Simulation summary

| Crystal | Symmetry | Case | Theory | Remark | Result |
|---|---|---|---|---|---|
| Mg3N2 | P-3m1 | bands: hse06, direction: fastest, kelvin: 600, field: 100, length: 50 | ensemble Monte Carlo (on r²SCAN's valleys corrected by HSE06) | - | peak electron drift velocity at 600 K 2.25 10⁷ cm/s; field E at which electron vd reaches 90% of v_max at 600 K 220 kV/cm; field of maximum electron drift velocity E_peak (T = 600 K) 300 kV/cm; relative decrease in electron velocity between the peak-velocity field and twice that field at 600 K 35 %; 600 K electron drift velocity under an applied field of 100 kV/cm 1.06 10⁷ cm/s; electron ⟨E⟩ at 100 kV/cm, 600 K 0.103 eV |
| rhombohedral YZnPO | #166 | - | ensemble Monte Carlo (on r²SCAN's valleys corrected by HSE06) | with couplings borrowed from higher states | peak electron drift velocity at 600 K 0.55 10⁷ cm/s; field E at which electron vd reaches 90% of v_max at 600 K 770 kV/cm; Monte Carlo electron mobility along the field at 600 K 11 cm²/Vs; electron ⟨E⟩ at 100 kV/cm, 600 K 0.086 eV; transient electron drift velocity averaged over the initial 50 nm at 100 kV/cm and 600 K 0.11 10⁷ cm/s; 600 K electron drift velocity under an applied field of 100 kV/cm 0.11 10⁷ cm/s |